DFT results

When SnO2 (space group Pbca) (+1.5% biaxial strain in the (001) plane, other dimensions held) is calculated with DFT-PBEsol, the E_strain is 6.559 meV atom⁻¹ and the ⟨σ_∥⟩ (tension positive) is 5.898 GPa. When IrSbP (space group P21/c) (+3% biaxial strain in (001), no Poisson relaxation) is calculated with DFT-PBEsol, the E_strain is 40.21 meV atom⁻¹ and the ⟨σ_∥⟩ (tension positive) is 10.80 GPa. We ran PET-OMat-S+D3(BJ) (machine-learned potential) on ordered In2Se2.5S0.5 (space group Cm) (+2.4% [010] uniaxial strain) and found that its E_strain is 3.478 meV atom⁻¹ and its uniaxial stress (tension positive) is 1.850 GPa. We ran GFN1-xTB (tight binding) on ordered Ga0.5Al0.5P0.25As0.75 (space group Fmm2) (+1.5% biaxial strain in (001), no Poisson relaxation) and found that its E_strain is 4.294 meV atom⁻¹ and its ⟨σ_∥⟩ (tension positive) is 1.886 GPa. We ran SOGGA on Sc2RuPt (space group P4/mmm) (+2% biaxial strain in the (100) plane) and found that its E_strain is 12.13 meV atom⁻¹ and its ⟨σ_∥⟩ (tension positive) is 5.942 GPa. We ran DFT (r2SCAN) on ordered Mg0.2Hg0.8S0.2Te0.8 (space group I-4m2) (-0.75% isotropic strain within the (001) plane) and found that its E_strain is 0.452 meV atom⁻¹ and its ⟨σ_∥⟩ (tension positive) is -0.294 GPa. We ran DFT (r2SCAN) on MgCdPbZnSe4 (space group I-4) (+2% uniaxial deformation along [110], cell otherwise fixed) and found that its E_strain is 2.038 meV atom⁻¹ and its uniaxial stress (tension positive) is 1.131 GPa. We ran DFT (r2SCAN) on ScGa2AlN4 (space group Cmmm) (+3% biaxial strain in the (010) plane, other dimensions held) and found that its E_strain is 25.39 meV atom⁻¹ and its ⟨σ_∥⟩ (tension positive) is 13.08 GPa. When TeS2 (space group R-3m) (-2% isotropic strain within the (0001) plane) is calculated with r²SCAN+D3(BJ), the E_strain is 7.511 meV atom⁻¹ and the ⟨σ_∥⟩ (tension positive) is -2.512 GPa. When RuIr5 (space group Cmmm) (+3% biaxial strain in (001), no Poisson relaxation) is calculated with SevenNet-l3i5 (machine-learned potential), the E_strain is 54.29 meV atom⁻¹ and the ⟨σ_∥⟩ (tension positive) is 18.50 GPa. We ran DFT (r2SCAN) on monoclinic Ga2S3 (space group Cc) (-0.5% uniaxial strain along [010]) and found that its E_strain is 0.098 meV atom⁻¹ and its uniaxial stress (tension positive) is -0.285 GPa. When ScCo4Zn (space group F-43m) (+4.5% uniaxial deformation along [111], cell otherwise fixed) is calculated with PET-OMat-S (machine-learned potential), the E_strain is 15.47 meV atom⁻¹ and the uniaxial stress (tension positive) is 8.136 GPa. We ran DFT-PBEsol on wolframite-type ScTaO4 (+1.5% isotropic strain within the (010) plane) and found that its E_strain is 5.152 meV atom⁻¹ and its ⟨σ_∥⟩ (tension positive) is 4.740 GPa. We ran hybrid DFT (HSE06) on ordered HgSi0.25Ge0.75Te (space group P3m1) (-2.25% biaxial strain in (0001), no Poisson relaxation) (remark: doubtful) and found that its E_strain is 5.050 meV atom⁻¹. We ran PET-OMat-S (machine-learned potential) on BeZn3S2Se2 (space group Cmm2) (+1% biaxial strain in (001), no Poisson relaxation) and found that its E_strain is 1.826 meV atom⁻¹ and its ⟨σ_∥⟩ (tension positive) is 1.418 GPa. We ran rev-vdW-DF2 on GeSi5 (space group I-4m2) (-2.4% uniaxial strain along [001]) and found that its E_strain is 4.279 meV atom⁻¹ and its uniaxial stress (tension positive) is -2.679 GPa. We ran DFT-PBEsol on Cd2SSe (space group R3m) (+3% biaxial strain in the (0001) plane) and found that its E_strain is 13.21 meV atom⁻¹ and its ⟨σ_∥⟩ (tension positive) is 2.637 GPa. We ran PET-OMat-S (machine-learned potential) on Mo2WRu3Ni6 (space group C2/m) (-3.6% isotropic strain within the (001) plane) and found that its E_strain is 55.75 meV atom⁻¹ and its ⟨σ_∥⟩ (tension positive) is -21.15 GPa. When zinc-blende MgSe (+1% isotropic strain within the (110) plane) is calculated with DFT (LDA), the E_strain is 1.093 meV atom⁻¹ and the ⟨σ_∥⟩ (tension positive) is 0.796 GPa. We ran MS1 on ordered AlAs0.8Sb0.2 (space group I-4m2) (-1% [001] uniaxial strain) and found that its E_strain is 0.587 meV atom⁻¹ and its uniaxial stress (tension positive) is -0.750 GPa. We ran DFT (LDA) on AlNbO4 (space group Cmmm) (-3% [100] uniaxial strain) and found that its E_strain is 18.80 meV atom⁻¹ and its uniaxial stress (tension positive) is -19.92 GPa. When Al4NPAs2 (space group P-42m) (+2% biaxial strain in the (001) plane, other dimensions held) is calculated with DFT (r2SCAN), the E_strain is 9.955 meV atom⁻¹ and the ⟨σ_∥⟩ (tension positive) is 4.158 GPa. We ran hybrid DFT (HSE06) on ordered Sn0.6Si0.3Ge0.1 (space group R3m) (+0.5% [11-20] uniaxial strain) and found that its E_strain is 0.266 meV atom⁻¹ and its uniaxial stress (tension positive) is 0.594 GPa. When Cs2AgBiBr6 (space group Fm-3m) (+0.5% isotropic strain within the (001) plane) is calculated with DFT-PBEsol, the E_strain is 0.233 meV atom⁻¹ and the ⟨σ_∥⟩ (tension positive) is 0.239 GPa. When ordered Mg0.5Zn0.5O (space group Cmmm) (+1% isotropic strain within the (001) plane) is calculated with rigid-ion Morse (force field), the E_strain is 0.755 meV atom⁻¹ and the ⟨σ_∥⟩ (tension positive) is 1.019 GPa. We ran DFT-PBEsol on BiGaO3 (space group Cm) (+1% isotropic strain within the (001) plane) and found that its E_strain is 1.640 meV atom⁻¹ and its ⟨σ_∥⟩ (tension positive) is 2.125 GPa. When ordered NaSn0.5Ge0.5Cl3 (space group R3) (-1.5% [1-100] uniaxial strain) is calculated with DFT-PBEsol, the E_strain is 0.208 meV atom⁻¹ and the uniaxial stress (tension positive) is -0.164 GPa. When MgSc2GeO6 (space group P-3m1) (-0.8% isotropic strain within the (0001) plane) is calculated with DFT (LDA), the E_strain is 0.933 meV atom⁻¹ and the ⟨σ_∥⟩ (tension positive) is -1.671 GPa. We ran DFT (r2SCAN) on Si2S3O (space group C2) (+2% isotropic strain within the (010) plane) and found that its E_strain is 4.592 meV atom⁻¹ and its ⟨σ_∥⟩ (tension positive) is 1.735 GPa. We ran DFT (r2SCAN) on SrSnO3 (space group Cmcm) (-0.8% [100] uniaxial strain) and found that its E_strain is 0.826 meV atom⁻¹ and its uniaxial stress (tension positive) is -2.515 GPa. We ran DFT (r2SCAN) on Pb3Sn2SeTe4 (space group R-3m) (+0.8% isotropic strain within the (11-20) plane) and found that its E_strain is 1.141 meV atom⁻¹ and its ⟨σ_∥⟩ (tension positive) is 0.689 GPa. We ran r²SCAN+rVV10 on Ba2Cu3AgO4 (space group C2/m) (+2% [010] uniaxial strain) and found that its E_strain is 1.707 meV atom⁻¹ and its uniaxial stress (tension positive) is 1.621 GPa.